BiScSnO6 (space group P321) | r2SCAN+rVV10 | crystallographic density D_x: 7.02 g/cm^3 | decomposition energy (negative if stable): 70 meV atom⁻¹ | E_coh: 5.10 eV atom⁻¹
perovskite CdVO3 (space group Pnma) | r2SCAN meta-GGA | crystallographic density D_x: 6.65 g/cm^3 | decomposition energy (negative if stable): 44 meV atom⁻¹ | E_coh: 4.94 eV atom⁻¹ | total density of states (TDOS) at E_F: 0.26 per eV per atom
Y18MnMo5O36 (space group P1) | r2SCAN+U | crystallographic density D_x: 5.28 g/cm^3 | decomposition energy (negative if stable): 9 meV atom⁻¹
Ca7Cd4As4Te5 (space group R-3m) | r2SCAN+rVV10 | crystallographic density D_x: 4.98 g/cm^3 | decomposition energy (negative if stable): 2 meV atom⁻¹ | E_coh: 3.61 eV atom⁻¹
Hf3ZrC4 (space group Pm-3m) | r2SCAN meta-GGA | crystallographic density D_x: 11.08 g/cm^3 | E_coh: 7.97 eV atom⁻¹ | total density of states (TDOS) at E_F: 0.117 per eV per atom
K3IrO5 (space group C2/m) | r2SCAN meta-GGA | crystallographic density D_x: 4.20 g/cm^3 | decomposition energy (negative if stable): -42 meV atom⁻¹ | E_coh: 3.98 eV atom⁻¹
KSc3O5 (space group Pnma) | r2SCAN+rVV10 | crystallographic density D_x: 3.45 g/cm^3 | decomposition energy (negative if stable): 28 meV atom⁻¹ | E_coh: 6.61 eV atom⁻¹
La3NTe (space group Cmcm) | r2SCAN+rVV10 | crystallographic density D_x: 6.64 g/cm^3 | E_coh: 5.31 eV atom⁻¹ | total density of states (TDOS) at E_F: 0.419 per eV per atom
KTl3Bi2O2(BO3)2 (space group P1) | r2SCAN meta-GGA | crystallographic density D_x: 7.00 g/cm^3 | decomposition energy (negative if stable): 56 meV atom⁻¹ | E_coh: 4.52 eV atom⁻¹
BeCN2 (space group Cmc21) | r2SCAN meta-GGA | crystallographic density D_x: 2.70 g/cm^3 | decomposition energy (negative if stable): -82 meV atom⁻¹ | E_coh: 5.84 eV atom⁻¹
ZnW6O12 (space group R-3) | r2SCAN meta-GGA | crystallographic density D_x: 9.92 g/cm^3 | E_coh: 6.32 eV atom⁻¹
NaGdIn11Al3F24 (space group Cmmm) | r2SCAN meta-GGA | crystallographic density D_x: 4.50 g/cm^3 | decomposition energy (negative if stable): 123 meV atom⁻¹ | E_coh: 4.23 eV atom⁻¹
YCuO2 (space group P21/m) | r2SCAN+U | crystallographic density D_x: 4.88 g/cm^3 | decomposition energy (negative if stable): 69 meV atom⁻¹
PdPt3Sc4O14 (space group C2/m) | r2SCAN meta-GGA | crystallographic density D_x: 7.58 g/cm^3 | decomposition energy (negative if stable): 94 meV atom⁻¹ | E_coh: 5.54 eV atom⁻¹
Al3VO6 (space group Pna21) | r2SCAN+U | crystallographic density D_x: 4.03 g/cm^3 | decomposition energy (negative if stable): 35 meV atom⁻¹
Li8Th3ZrTe12 (space group P2) | r2SCAN meta-GGA | crystallographic density D_x: 5.65 g/cm^3 | decomposition energy (negative if stable): 9 meV atom⁻¹ | E_coh: 3.90 eV atom⁻¹
Bi4W3O15 (space group Ima2) | r2SCAN meta-GGA | crystallographic density D_x: 8.92 g/cm^3 | decomposition energy (negative if stable): 3 meV atom⁻¹ | E_coh: 5.37 eV atom⁻¹
Cs12Ag5CuGeTa5Te5S19 (space group P1) | r2SCAN+rVV10 | crystallographic density D_x: 4.58 g/cm^3 | decomposition energy (negative if stable): 61 meV atom⁻¹ | E_coh: 4.14 eV atom⁻¹
Ni2Zr7O16 (space group I41/amd) | r2SCAN+U | crystallographic density D_x: 6.22 g/cm^3 | decomposition energy (negative if stable): 164 meV atom⁻¹
PbZn11Te8Se4 (space group P1) | r2SCAN+rVV10 | crystallographic density D_x: 5.77 g/cm^3 | decomposition energy (negative if stable): 60 meV atom⁻¹ | E_coh: 2.75 eV atom⁻¹
Rb6Cu3MnTa2Se4S8 (space group Fddd) | r2SCAN meta-GGA | crystallographic density D_x: 4.05 g/cm^3
Ta4Nb2PdTe (space group Cmcm) | GGA-PBEsol | crystallographic density D_x: 12.57 g/cm^3 | decomposition energy (negative if stable): 93 meV atom⁻¹ | total density of states (TDOS) at E_F: 0.83 per eV per atom
lead hexathiohypodiphosphate (space group P21/c) | r2SCAN meta-GGA | crystallographic density D_x: 4.65 g/cm^3 | decomposition energy (negative if stable): -50 meV atom⁻¹ | E_coh: 3.56 eV atom⁻¹; vs experimental value: density 4.78 g/cm³ (monoclinic)
CsHf8Ta8C8P4Se8 (space group P-6m2) | r2SCAN meta-GGA | crystallographic density D_x: 9.11 g/cm^3 | decomposition energy (negative if stable): 93 meV atom⁻¹ | E_coh: 6.77 eV atom⁻¹ | total density of states (TDOS) at E_F: 0.28 per eV per atom